DFT results

formula; symmetry; system; theory; remark; γ_surf [J/m2]
Cu2Au5 (001) surface; #15; 3.6 Å film; DFT-PBEsol; -; 1.35
PdVS2 (11-20) surface; #187; 9.2 Å film; HSEsol; doubtful: it includes the strain energy of another functional's geometry; 1.21
GaRuMg (100) surface; #38; 10.5 Å film; DFT-PBEsol; -; 1.41
CuScGe (10-10) surface; #189; 22.3 Å film; DFT-r2SCAN; -; 1.79
Al4ScY5 (110) surface; #123; 5.0 Å film; DFT-PBEsol; -; 1.17
AlNbHf2 (010) surface; #63; 14.8 Å film; WC; doubtful: it includes the strain energy of another functional's geometry; 2.17
MoW3Ta3 (11-20) surface; #160; 4.5 Å film; MACE-MPA-0 (machine-learned potential); -; 2.78
GaB3N3P (11-20) surface; #156; 4.3 Å film; DFT-PBEsol; -; 0.84
Mo5Sc (100) surface; #12; 14.3 Å film; MACE-MPA-0 (machine-learned potential); -; 3.13
Ru2CoNi3; P3m1; (11-20) surface, 6.5 Å film; PET-OMat-S (machine-learned potential); -; 2.46
GaNb (001) surface; #141; 9.8 Å film; TM; doubtful: it includes the strain energy of another functional's geometry; 2.47
Hf5Te4 (110) surface; #87; 15.0 Å film; rev-vdW-DF2; doubtful: it includes the strain energy of another functional's geometry; 0.69
Sc2YN3 (100) surface; #11; 11.3 Å film; DFT-r2SCAN; -; 3.03
Ga2CuPd3 (110) surface; #123; 6.6 Å film; DFT-r2SCAN; -; 1.01
Y3Ag2Si4; C2/m; (010) surface, 6.3 Å film; HSE12s+SOC; doubtful: it includes the strain energy of another functional's geometry; 1.27
In2AlTe4; I-42m; (101) surface, 11.3 Å film; TM; doubtful: it includes the strain energy of another functional's geometry; 0.33